According to ωB97M-V//ωB97X-D3(BJ), the gas-phase dissociation Hf(MeCp)(NMe2) → Hf(NMe2) + MeCp (remark: not checked against measurements; a ground state's spin is unsure; spin-contaminated) has a bond strength (BDE, 0 K) of 4.13 eV.